DFT results

monoclinic hafnium oxide (P2<sub>1</sub>/c, #14), (C<sub>O</sub> + Ti<sub>Hf</sub>) complex, charge +1, spin 1/2, on the O site with 3 Hf at a mean 2.08 Å, about C1 symmetry, nucleus: Ti with 1 C at 1.96 Å and 6 O at 1.99 to 2.23 Å, part of the defect, 1.96 Å from the atom with the most spin | r²SCAN on HSE06 geometries (remark: not checked against measurements; this charge is never the stable one) | quadrupole coupling eQVzz/h of ⁴⁷Ti: -30.8 MHz
rutile (titanium dioxide), (F<sub>O</sub> + F<sub>O</sub>) complex, charge 0, spin 1, about C2 symmetry, nucleus: Ti with 6 O at 1.87 to 2.03 Å, 2.87 Å from the atom with the most spin, mean of 2 alike | r²SCAN on HSE06 geometries (remark: not checked against measurements) | quadrupole coupling eQVzz/h of ⁴⁷Ti: 22.7 MHz
cubic boron nitride, Ti<sub>B</sub>, charge -1, spin 1, about Td symmetry, nucleus: Ti with 4 N at 1.89 Å, part of the defect and with the most spin | DD-PBE0 on HSE06 geometries (remark: not checked against measurements) | quadrupole coupling eQVzz/h of ⁴⁷Ti: 0.00 MHz